We ran HISS on an As vacancy near the interface of Al2O3 on In0.5Ga0.5As(110) (0.6 Å into the In0.5Ga0.5As from interface 1, the upper (110) face of In0.5Ga0.5As against Al2O3, at a site bonded to 1 Al + 2 Ga + 1 In) (remark: one site in one model; the same calculation in HSE06 missed its lab check) and found that its effective electron correlation energy, U_eff, of the defect in charge state +2 is -0.38 eV and its effective electron correlation energy, U_eff, of the defect in charge state +1 is 1.04 eV.
When Cu substituting for In near the a-HfO₂/a-In₃GaZn₂O₈ interface (z = 0.6 Å into a-In₃GaZn₂O₈ (z = 0 at interface 2), bonding neighbors: 6 O) is calculated with HISS (remark: one site in one model; not converged with the cell's size), the E_t − E_v (0/-1), a-In₃GaZn₂O₈ is 1.28 eV.
We ran DD-r2SCAN on W on Hf's site next to a vacancy of O in monoclinic HfO2 (P21/c) (on the O site with 4 Hf neighbours at a mean 2.20 Å, net spin 2 μB at charge +2 and 1 μB at charge +1, in a metastable form at charge +2) (remark: such values missed their lab check) and found that its E_em^vert (e⁻ capture, initial q = +2) is 1.87 eV and its vertical photoionisation energy for electron release from charge state +1 is 4.09 eV.
We ran harmonic transition-state theory on RPBE//rev-vdW-DF2 on the elementary step SiHI₂* → SiI₂* + H* on RuSi(110) (CsCl structure, Ru/Si termination) precovered with 10.3 Si nm⁻² (slab area 0.97 × 10⁻¹⁴ cm² per cell) (remark: the saddle has no imaginary mode on a rigid slab; the barrier may be too low, as DFT didn't follow the whole path) and found that its log10 k_fwd (s⁻¹) at 200 °C is 2.2, its log10 k_fwd (s⁻¹) at 300 °C is 4.0, its log10 k_fwd (s⁻¹) at 400 °C is 5.2 and its 300 °C reverse rate constant per site at unit coverages, log10(k/s⁻¹) is -2.0.